Calculated properties

DFT (LDA) gives S2TaTe2W in Pm a DOS near E_F (about ±0.4 eV) of 0.402 states/eV per atom. DFT-HSE06 gives antiperovskite lithium oxychloride (+2.25% (111) biaxial strain, out-of-plane dimension fixed) a calculated direct band gap of 6.373 eV. PET-OMAD-S (machine-learned potential) gives titanium mononitride (TiN) (in the InN lattice) a modulus of rigidity (Hill average) of 59.33 GPa, a Young's modulus (Voigt–Reuss–Hill average) of 132.9 GPa, a stiffness matrix element C11 of 79.79 GPa, a stiffness matrix element C12 of 47.51 GPa, a stiffness matrix element C44 of 130.3 GPa and a Poisson's ratio (Voigt–Reuss–Hill average) of 0.120. In experiments on unstrained TiN (NaCl type, Fm-3m), the Young's modulus is 390 GPa. In experiments on unstrained TiN (cubic, Fm-3m), the shear modulus is 192 GPa and the Poisson's ratio is 0.19. DFT-PBEsol gives LiNO3 in R-3c a D_calc of 2.423 g/cm^3, a nearest-neighbor distance averaged over all atoms of 1.435 angstrom, an a-axis lattice constant of 4.689 angstrom, a cell parameter along the c axis of 14.89 angstrom and an average distance from the Li site to its 6 nearest neighbors of 2.132 angstrom. Measurements on it find a density of 2.36 g/cm³ (hexagonal, 293 K) and a = 4.68, c = 15.23 Å (G0_1 type).